| compound | space group | case | theory | remark | result | experiment |
|---|---|---|---|---|---|---|
| Cu$_2$SiO$_3$ | Imm2 | - | r2SCAN | - | density of states within about 0.2 eV of the Fermi level 0.246 states/eV per atom | - |
| BaMgCu | P4/nmm | - | r2SCAN | without LO-TO splitting | highest zone-center phonon frequency 260 cm-1 | - |
| TiNi2Ge | P63/mmc | - | MACE-MPA-0 (machine-learned potential) | - | elastic constant C44 60.30 GPa; Poisson's ratio (Hill average) 0.303; longitudinal speed of sound in a polycrystal 6.083 km/s; transverse speed of sound in a polycrystal 3.236 km/s; elastic Debye temperature 455.0 K | - |
| BSeF | P3m1 | - | LDA | doubtful: it includes the strain energy of another functional's geometry | formation energy -1.39 eV/atom | - |
| LaY2LuO6 | P3m1 | -1.5% biaxial strain in the (0001) plane | DSH+SOC | - | calculated smallest direct gap 6.971 eV | - |
| TiTe$_2$ | I4/mmm | - | rVV10 | - | formation energy -0.13 eV/atom | TiTe2 (P-3m1): formation enthalpy -50.9 kcal/mol |
| Pb$_3$Sn$_3$Se$_2$Te$_4$ | C2/m | - | HSE06 | - | volume 31.8 Å³/atom | - |
| V$_2$MoCr | Fm$\bar{3}$m | uniaxially strained by +1.5% along [110], zero transverse strain | HSE06 | - | calculated band gap 0.00 eV | - |
| NaCa2SbO | P4/mmm | - | PBEsol | without LO-TO splitting | highest zone-center phonon frequency 364 cm-1 | - |
| Zn$_2$Al$_7$ | P$\bar{3}$1m | - | HISS | doubtful | density of states within about 0.2 eV of the Fermi level 0.296 states/eV per atom | - |
| La$_2$Ta$_3$NbIr$_4$ | C222 | - | PBEsol | - | density of states within about 0.4 eV of the Fermi level 0.631 states/eV per atom; shear modulus (Hill average) 57.17 GPa; Young's modulus (Hill average) 153.9 GPa; highest zone-centre vibration of the computed cell 246.5 cm⁻¹; energy of mixing from LaTa2Ir2 and LaNb2Ir2 in the I4/mmm structure 0.551 meV/atom; Poisson's ratio (Hill average) 0.346 | - |
| Mg2Zn3S4Se | R3m | - | PET-OMAD-S (machine-learned potential) | - | shear modulus (Hill average) 23.46 GPa; Young's modulus (Hill average) 62.72 GPa; elastic constant C11 103.5 GPa; elastic constant C12 47.38 GPa; elastic constant C13 40.31 GPa; elastic constant C33 112.7 GPa | - |
| Si2CGe | P-4m2 | -0.5% uniaxial strain along [100] | r2SCAN+SOC | doubtful: the gap is so narrow that the bands may be crossed or inverted | calculated smallest direct gap 0.022 eV | - |
| ZrNiCuAl | P6$_3$mc | - | HSE06 | - | formation energy -0.51 eV/atom | - |
| Ru$_2$ZnP | P4/mmm | - | vdW-DF2 | without LO-TO splitting | highest zone-center phonon frequency 257 cm-1 | - |
| Mg$_4$ZrAg | P4/mmm | - | PET-MAD-S 1.6 (machine-learned potential) | - | volume 20.7 Å³/atom | - |